Simulation summary

The reaction O-H* + Hf(NMe2)4 → O-Hf(NMe2)3* + HNMe2 (Hf(NMe2)4 = tetrakis(dimethylamido)hafnium) at a full inhibitor layer of 1-hexyne (bound by BuCCH + OH* → C6H9* + H2O; 5.0 per nm²), less one molecule per cell, on amorphous HfO2 with 6.7 OH per nm² (1.19 nm² cell, gas at 10 Pa) was studied in transition-state theory on optB88-vdW//r2SCAN+rVV10 (remark: not checked against measurements; a surface atom is drawn up, over an unknown barrier; an unconfirmed saddle; one patch of a glass that a learned potential made; with estimated vibrations), where its Arrhenius activation energy for reaction from the adsorbed state (250 °C) equals 1.62 eV, its decadic logarithm of the rate coefficient in s⁻¹ for reaction out of the adsorbed state at 250 °C equals -5.7, its log10(k_−1/s⁻¹) for the reverse step at 250 °C equals 7.2 and its log10 of the reaction probability at 250 °C equals -15.0.